Calculated properties

According to HSE, the point defect v<sub>O</sub><sup>0</sup> (site 1 of 2) in LuSi<sub>2</sub>NbO<sub>8</sub> (space group I-4, no. 82) (60 atoms per supercell) has an average displacement of first-nearest-neighbor atoms away from the defect site of -0.141 Å and a largest displacement of a host atom of 0.143 Å. At the r²SCAN level, the point defect Bi<sub>Sn</sub> in wurtzite-stannite SnHgAg<sub>2</sub>S<sub>4</sub> (substitution level 1/4) shows a substitution energy E<sub>sub</sub> of 1.5 eV. At the HSE level, the (110) facet of HgGd (space group Pm-3m, no. 221) (13.1 Å thick) (remark: doubtful: it includes the strain energy of another functional's geometry) shows an E<sub>surf</sub> of 0.9 J m-2. According to HSE12s, O substituting for N (site 3 of 8) in TaNbN2 (space group P3m1) (3.12% O) has an electronic DOS in a window of about ±0.4 eV centered on the Fermi energy of 0.108 states/eV per atom. According to r2SCAN+SOC, the (10-11) facet of LaMg<sub>8</sub>Sb<sub>6</sub> (space group R-3, no. 148) (13.3 Å thick) has a calculated VBM–CBM gap of 0.0 eV. According to HSE, the (010) surface of CdZn3S3Te (space group Cm) (9.9 Å film) has a mean nearest-neighbour distance of 2.379 Å, a slab thickness between the outermost nuclei of 9.268 Å and a minimum distance between any two atoms of 2.272 Å. According to MACE-MPA-0 (machine-learned potential), Al<sub>5</sub>Ga<sub>2</sub>N<sub>7</sub> (space group Imm2, no. 44) has a G<sub>VRH</sub> of 111.1 GPa, a VRH Young's modulus of 278.0 GPa, a ν<sub>VRH</sub> of 0.251 and an estimated Vickers hardness (empirical correlation) of 16.78 GPa. At the SevenNet-l3i5 (machine-learned potential) level, a neutral Ir-on-Y antisite in YIrZn4 (space group F-43m) (24-atom cell, from the pure elements) shows an E<sub>f</sub> of 1.9 eV. At the optB88-vdW level, YIrPtSi2 (space group P4/nmm) shows an electronic DOS in a window of about ±0.2 eV centered on the Fermi energy of 0.314 states/eV per atom. At the GGA-PBEsol level, Fe<sub>3</sub>Zr<sub>2</sub>Si (space group P6<sub>3</sub>/mmc, no. 194) shows an electronic DOS in a window of about ±0.4 eV centered on the Fermi energy of 0.700 states/eV per atom, a degree of spin polarisation around E<sub>F</sub> of -13.34 % and a maximum site-projected spin moment of 1.546 μB. At the PET-OMAD-S (machine-learned potential) level, Ir<sub>2</sub>BaBAs (space group I4mm, no. 107) shows a G<sub>VRH</sub> of 55.15 GPa, a VRH Young's modulus of 137.7 GPa, a stiffness matrix element C11 of 213.2 GPa, a stiffness matrix element C12 of 72.09 GPa, a stiffness matrix element C13 of 57.18 GPa and a stiffness matrix element C33 of 94.37 GPa. At the GGA-PBEsol level, the point defect Pb<sub>Ag</sub> (13-fold site) in CuAg<sub>2</sub> (space group P4/nmm, no. 129) (substitution level 1/16) shows an electronic DOS in a window of about ±0.4 eV centered on the Fermi energy of 0.288 states/eV per atom. According to HSE, the (110) surface of Ba2AuCu (space group Fm-3m) (11.0 Å film) (remark: doubtful) has an electronic DOS in a window of about ±0.2 eV centered on the Fermi energy of 0.796 states/eV per atom. At the PBEsol+SOC level, the (100) surface of NpFe2Si2 (space group I4/mmm) (3.9 Å film) (remark: doubtful) shows an E<sub>surf</sub> of 2.1 J m-2. At the GGA-PBEsol level, the point defect B<sub>i</sub><sup>0</sup> in Rh<sub>3</sub>Ca<sub>2</sub>As (space group R-3m, no. 166) (24-atom cell, μ<sub>i</sub> = μ<sub>i</sub>(pure element)) shows an E<sub>f</sub> of 1.5 eV. According to OFR2, Rh<sub>2</sub>SrAs<sub>2</sub> (space group P2<sub>1</sub>/c, no. 14) (remark: doubtful: it includes the strain energy of another functional's geometry) has a formation energy from the elements of -0.8 eV per atom. According to r²SCAN, the point defect Sb<sub>As</sub> (site 1 of 2) in Nb<sub>4</sub>AsP<sub>3</sub> (space group Cm, no. 8) (substitution level 1/4) has an a of 15.38 Å, a b lattice parameter of 3.398 Å, a lattice constant c of 12.07 Å, an average bond length at the dopant site (6 nearest neighbors) of 2.698 Å and a relative change in volume per atom of 1.401 %. According to r²SCAN, the (110) facet of GaInSb<sub>2</sub> (space group Pmc2<sub>1</sub>, no. 26) (11.6 Å thick) has a mean nearest-neighbour distance of 2.678 Å, a slab thickness between the outermost nuclei of 9.625 Å and a minimum distance between any two atoms of 2.575 Å. According to AM05, the point defect v<sub>Zn</sub><sup>0</sup> (5-fold site) in GaZn<sub>3</sub>Ca<sub>2</sub>Ge<sub>4</sub> (space group P-4m2, no. 115) (30 atoms per supercell) has an electronic DOS in a window of about ±0.4 eV centered on the Fermi energy of 0.292 states/eV per atom. According to r²SCAN, the (010) facet of Sn<sub>2</sub>CaTe<sub>3</sub> (space group Immm, no. 71) (9.4 Å thick) has an E<sub>surf</sub> of 0.3 J m-2. At the r2SCAN+SOC level, the (11-20) facet of VNb<sub>2</sub>TaC<sub>2</sub> (space group P3m1, no. 156) (6.1 Å thick) (remark: doubtful: it includes the strain energy of another functional's geometry) shows an E<sub>surf</sub> of 3.4 J m-2. At the r²SCAN level, a neutral Al vacancy (site 1 of 2) in Ti5AgAl4 (space group P4/mmm) (40-atom cell) shows an electronic DOS in a window of about ±0.4 eV centered on the Fermi energy of 0.885 states/eV per atom. At the r2SCAN+D3(BJ)-ATM level, the point defect v<sub>Se</sub><sup>0</sup> (site 1 of 5) in Pt<sub>4</sub>HfSe<sub>10</sub> (space group P-3m1, no. 164) (45-atom cell, μ<sub>i</sub> = μ<sub>i</sub>(pure element)) shows an E<sub>f</sub> of 2.1 eV. At the r²SCAN level, the (0001) facet of NiCo<sub>2</sub>Nb (space group R-3m, no. 166) (18.5 Å thick) shows an electronic DOS in a window of about ±0.2 eV centered on the Fermi energy of 0.575 states/eV per atom, a degree of spin polarisation around E<sub>F</sub> of -47.56 % and a maximum site-projected spin moment of 1.330 μB. At the optPBE-vdW level, VTe3 (space group P21/m) shows a total magnetic moment per atom of 0.2 μ_B/atom. At the GGA-PBEsol level, AgAuMg<sub>2</sub> (space group P4/mmm, no. 123) shows an electronic DOS in a window of about ±0.4 eV centered on the Fermi energy of 0.282 states/eV per atom. According to mBEEF, the point defect Al<sub>Mg</sub> in In<sub>3</sub>Hf<sub>2</sub>Mg (space group Cmmm, no. 65) (substitution level 1/6) (remark: doubtful: it includes the strain energy of another functional's geometry) has a substitution energy E<sub>sub</sub> of 0.2 eV. According to HSE, InScGe<sub>2</sub>O<sub>7</sub> (space group C2, no. 5) has a calculated largest eigenvalue gap in the neighborhood of the Fermi level of 4.810 eV and a calculated energy separation between the highest filled and lowest empty states of 4.810 eV. At the optPBE-vdW level, Sr4PbO6 (space group R-3c) shows an electron effective mass of 0.39 m_e. According to HSE, AgLa<sub>2</sub>As<sub>2</sub>O (space group C2/m, no. 12) has a calculated VBM–CBM gap of 0.5 eV. According to GGA-PBEsol, Ba3Mg2 (space group P4/mmm) has a V/N of 43 Å^3/atom. According to HSE, Au substituting for Hg (4-fold site) in Cs5Hg19 (space group I4/m) (1 in 19) has an electronic DOS in a window of about ±0.4 eV centered on the Fermi energy of 0.320 states/eV per atom.